Simulation summary

* FrHO in Cmc2₁, No. 36: PET-MAD-S 1.6 (machine-learned potential) cell volume per atom 19.7 A^3/atom